Formula  System  Theory  Remark  Result
EtOH adsorbed on bare tetragonal SrTiO3(001), TiO2-ended  adsorbed as the whole molecule, 0.83 per square nanometre  r2SCAN+rVV10  the real surface's reconstruction is left out  Bader charge on the adsorbate (net, positive for electron loss) 0.04 e; adsorption-induced vacuum level shift -0.43 eV
SiMe3Cl adsorbed on bare Ag(111)  coverage 0.87 per nm², intact  r2SCAN+rVV10  -  Bader charge on the adsorbate (net, positive for electron loss) -0.02 e; ΔWF on adsorption -0.77 eV
cyclo[CH(SiCl₂)CHCHCHCH]/tetragonal MoSi₂(110), Mo/Si termination  -  rev-vdW-DF2  -  Bader charge on the adsorbate (net) -1.78 e; work function change upon adsorption at one adsorbate per 1.25 nm² 0.19 eV; highest unscaled harmonic adsorbate frequency ω_max 3091 cm⁻¹
CH₃ adsorbed on the Cl-precovered (8.5 nm⁻²), Co/Si-terminated CoSi(100) surface  cell cross-section 1.17 nm^2  rev-vdW-DF2  the surface itself rearranges  Bader charge on the adsorbate (net) -0.57 e; adsorption-induced work function shift Δφ 0.02 eV; highest unscaled harmonic adsorbate frequency ω_max 3074 cm⁻¹
SiHCl₃ adsorption on chlorinated rutile-phase TiO₂(110) (2.6 Cl_t and 2.6 Cl_br per nm²)  adsorbed as the whole molecule, 0.87 per square nanometre  r2SCAN+rVV10  -  Bader charge on the adsorbate (net, positive for electron loss) 0.04 e; adsorption-induced vacuum level shift -0.22 eV
SiCl₃ adsorbed on Si-terminated PtSi(011) (axes b < a < c) precovered with 10.1 Pt per nm²  cell cross-section 1.58 nm^2  rev-vdW-DF2  an adsorbed state may be short-lived  Bader charge on the adsorbate (net) 0.17 e; adsorption-induced work function shift Δφ 0.01 eV; highest unscaled harmonic adsorbate frequency ω_max 533 cm⁻¹
Cl-precovered Rh(111) (6.0 Cl per nm²) with adsorbed CH₃CH₂I  cell cross-section 1.01 nm^2  rev-vdW-DF2  -  Bader charge on the adsorbate (net) 0.29 e; adsorption-induced work function shift Δφ -0.79 eV; highest unscaled harmonic adsorbate frequency ω_max 3076 cm⁻¹
Ir(cyclo[CCHCHCHCH]) adsorbed on Ir(100)  -  rev-vdW-DF2  an adsorbate's ring lies on the surface, and has nearly left its metal  Bader charge on the adsorbate (net) -0.24 e; work function change upon adsorption at one adsorbate per 1.19 nm² -0.79 eV; highest unscaled harmonic adsorbate frequency ω_max 3079 cm⁻¹
adsorbed O atom on N(CH₃)₂-precovered Mo(321), N(CH₃)₂ precoverage 3.6 × 10¹⁴ cm⁻²  cell cross-section 1.11 nm^2  rev-vdW-DF2  -  Bader charge on the adsorbate (net) -1.11 e; adsorption-induced work function shift Δφ 0.02 eV; highest unscaled harmonic adsorbate frequency ω_max 490 cm⁻¹
SiH₄ adsorbed on the CH₂CHCH₂-precovered (1.7 nm⁻²), Ni/Si-terminated NiSi(111) surface  cell cross-section 1.16 nm^2  rev-vdW-DF2  it may split as it lands  Bader charge on the adsorbate (net) -0.05 e; adsorption-induced work function shift Δφ 0.05 eV; highest unscaled harmonic adsorbate frequency ω_max 2096 cm⁻¹
SiMe3(NMe2) adsorbed on Cu(100), with half a layer of Cl in fourfold hollows (c(2×2))  adsorbed as the whole molecule, 0.99 per square nanometre  r2SCAN+rVV10  -  Bader charge on the adsorbate (net, positive for electron loss) 0.12 e; ΔWF on adsorption -0.53 eV
N₂O* on CH₃-precovered Ru(0001), 5.9 CH₃ nm⁻²  cell cross-section 1.02 nm^2  rev-vdW-DF2  -  Bader charge on the adsorbate (net) -0.92 e; adsorption-induced work function shift Δφ 0.85 eV; highest unscaled harmonic adsorbate frequency ω_max 1497 cm⁻¹
CH₂CC adsorbed on Ti₅Si₃(0001) exposing both Si and Ti atoms  -  rev-vdW-DF2  the program warned about an electronic state  Bader charge on the adsorbate (net) -1.69 e; work function change upon adsorption at one adsorbate per 1.44 nm² 0.04 eV; highest unscaled harmonic adsorbate frequency ω_max 3098 cm⁻¹
adsorbed MoCl₄ on the silicon-terminated (110) surface of Mo₃Si already bearing 7.4 CH₃ per square nanometer  cell cross-section 1.35 nm^2  rev-vdW-DF2  the layer has a lower arrangement that the search missed  Bader charge on the adsorbate (net) -0.12 e; adsorption-induced work function shift Δφ 0.45 eV; highest unscaled harmonic adsorbate frequency ω_max 411 cm⁻¹
PH₃ adsorbed on bare 4H-SiC(112̄0)  adsorbed as the whole molecule, 0.93 per square nanometre  r2SCAN+rVV10  at best metastable, as a reacted form is lower in r2SCAN+rVV10  Bader charge on the adsorbate (net, positive for electron loss) 0.03 e; adsorption-induced vacuum level shift -0.91 eV
AlCl₃ on Al/Ni-terminated NiAl(110) with 2.4 dmap nm⁻² preadsorbed  1.64 nm² cell, dmap: 1-dimethylamino-2-propoxide  rev-vdW-DF2  the layer has a lower arrangement that the search missed  Bader charge on the adsorbate (net) -0.27 e; adsorption-induced work function shift Δφ 0.16 eV; highest unscaled harmonic adsorbate frequency ω_max 402 cm⁻¹